{"compound": "Al3InTe4", "space_group": "Pm-3m", "method": "HSE06 hybrid DFT", "theoretical band gap [eV]": 0.00}
{"compound": "Cu2Ga2Te3Se", "space_group": "C2", "method": "r2SCANh", "theoretical band gap [eV]": 1.21}
{"compound": "KAuSe2", "space_group": "#127", "system": "-3% biaxial strain parallel to (100), zero out-of-plane strain", "method": "BEEF-vdW", "theoretical band gap [eV]": 0.85}
{"compound": "SrMg2P2O8", "space_group": "#147", "method": "HSE06 hybrid DFT", "theoretical band gap [eV]": 6.69}
{"compound": "ordered Cd0.25Hg0.25Zn0.5Se", "space_group": "#111", "method": "HSE06 hybrid DFT", "theoretical band gap [eV]": 1.28}
{"compound": "Ag2ZnSnSTe3", "space_group": "#8", "method": "optB88-vdW", "theoretical band gap [eV]": 0.00}
{"compound": "ordered CaTiSn0.5Si0.5O5", "space_group": "#5", "system": "+1.5% (010) biaxial strain", "method": "HSE06 hybrid DFT", "theoretical band gap [eV]": 4.34}
{"compound": "BeCd4STe4", "space_group": "#44", "method": "SCAN", "theoretical band gap [eV]": 0.93}
{"compound": "Ga2PBi", "space_group": "#122", "method": "HSE06 hybrid DFT", "theoretical band gap [eV]": 0.43}
{"compound": "Fr2NbSeI5", "space_group": "#107", "method": "HSE06 hybrid DFT", "theoretical band gap [eV]": 1.52}
{"compound": "Sn2PtS4Se2", "space_group": "C2/m", "system": "-1% biaxial strain in the (100) plane", "method": "HSE06+D3(BJ)", "theoretical band gap [eV]": 1.22}
{"compound": "RhCu2Al4", "space_group": "#65", "method": "r2SCAN+SOC", "theoretical band gap [eV]": 0.00}
{"compound": "Pd2Ga3", "space_group": "#164", "method": "HISS", "theoretical band gap [eV]": 0.00}
{"compound": "Sr3S2Se", "space_group": "P-3m1", "method": "HSE06 hybrid DFT", "theoretical band gap [eV]": 3.22}
{"compound": "Ca3Sn", "space_group": "#221", "method": "r2SCAN meta-GGA", "theoretical band gap [eV]": 0.00}
{"compound": "LaPtBN", "space_group": "#129", "expt.": "band gap = 0 eV (a metal, no gap)", "method": "HSE06 hybrid DFT", "theoretical band gap [eV]": 0.00}
{"compound": "Mg2La2Pd", "space_group": "I4/mmm", "system": "+1.5% biaxial strain in the (001) plane", "method": "HSE06 hybrid DFT", "theoretical band gap [eV]": 0.00}
{"compound": "TaRu2", "space_group": "#194", "method": "HSE06 hybrid DFT", "theoretical band gap [eV]": 0.00}
{"compound": "TaAs2", "space_group": "#181", "method": "DFT (PBEsol)", "theoretical band gap [eV]": 0.00}
{"compound": "TiNbGe2As2", "space_group": "#99", "method": "HISS", "theoretical band gap [eV]": 0.00}
{"compound": "Pt3TeS2Se3", "space_group": "#8", "method": "r2SCAN meta-GGA", "theoretical band gap [eV]": 0.00}
{"compound": "Mo3S5Se", "space_group": "#156", "method": "PBEsol+DMFT", "theoretical band gap [eV]": 0.65}
{"compound": "In2CO", "space_group": "#166", "method": "BEEF-vdW", "theoretical band gap [eV]": 0.00}
{"compound": "MgTe", "space_group": "P4/nmm", "expt.": "MgTe (zincblende, F-43m): band gap = 3.4 eV (direct, low temperature)", "method": "HSE06+D3", "theoretical band gap [eV]": 2.66}
{"compound": "ScCuSe2", "space_group": "R-3m", "method": "HSE06 hybrid DFT", "theoretical band gap [eV]": 1.98}
{"compound": "ordered Ta0.75Nb0.25As0.25P0.75", "space_group": "#8", "method": "optB88-vdW", "theoretical band gap [eV]": 0.00}
{"compound": "SrRhSn", "space_group": "#129", "system": "+3% [110] uniaxial strain, lateral dimensions fixed", "method": "HSE06 hybrid DFT", "theoretical band gap [eV]": 0.00}
{"compound": "CaScGe2", "space_group": "Amm2", "system": "on the lattice of YScGe2", "method": "TPSS", "theoretical band gap [eV]": 0.00}
{"compound": "MgScZn2", "space_group": "#225", "method": "HSEsol", "theoretical band gap [eV]": 0.00}
{"compound": "Li2SrPbBi2", "space_group": "#164", "method": "HSE06 hybrid DFT", "theoretical band gap [eV]": 0.34}
{"compound": "B3As2Sb", "space_group": "Imm2", "system": "+2.4% biaxial strain in the (010) plane, other dimensions held", "method": "HSE06 hybrid DFT", "theoretical band gap [eV]": 1.54}
{"compound": "Y2SiMoO8", "space_group": "I-4", "system": "+2.4% biaxial strain in the (001) plane", "method": "HSE06 hybrid DFT", "theoretical band gap [eV]": 3.67}